First-principles data

[MEAM (force field)] Mn3Ni (I4/mmm): lowest zone-center optical phonon frequency (negative if imaginary) = 115.1 1/cm